Simulation summary

According to MACE-MPA-0 (machine-learned potential), TaNbC2 (space group R-3m, no. 166) (biaxial ε_∥ = +1.2%, (0001) plane) has an E(ε) − E(0) of 6.014 meV atom⁻¹ and a mean in-plane stress (negative in compression) of 6.969 GPa. At the DFT (r2SCAN) level, Al2PSb (space group R3m, no. 160) (pressurized to 4 GPa) (remark: without LO-TO splitting) shows a highest Γ-point phonon frequency of 447 1/cm. At the DFT (PBE) level, zinc-blende ZnSe shows a theoretical minimum direct energy gap of 1.136 eV. When it is measured, the band gap is 2.58 eV (sphalerite, at Γ). At the DFT (PBE) level, TaNbAsP (space group Imm2) (-3.6% biaxial strain in the (010) plane) shows a theoretical band-gap energy of 0.00 eV. At the RPBE level, SnGeSi4O12 (space group C2, no. 5) (biaxial ε_∥ = -2.4%, (001) plane) shows a conduction-band effective mass of 0.80 m_0. At the DFT (PBE) level, HfSnTe4 (space group I-4, no. 82) (biaxial ε_∥ = -2.4%, (001) plane) shows a lattice constant a of 6.328 Å, a cell length c of 11.95 Å, a crystallographic density D_x of 5.607 g/cm^3, a nearest-neighbor distance averaged over all atoms of 2.759 Å, a minimum first-shell distance around Te of 2.749 Å and a longest center-to-vertex distance in the Te coordination polyhedron of 2.812 Å. According to DFT (r2SCAN), Cu2Mn2AsSb (space group P4mm) (remark: not the ground state) has a near-Fermi-level density of states (DOS, window half-width ≈ 0.2 eV) of 0.465 states/eV per atom, a spin polarisation in the vicinity of the Fermi level of -36.03 % and a largest local magnetic moment (spin contribution) of 3.963 μ_B. At the PBE0@PBE level, HfSi5N8 (space group I-4) (+1.6% uniaxial strain along [001], other dimensions held) shows a theoretical band-gap energy of 5.41 eV.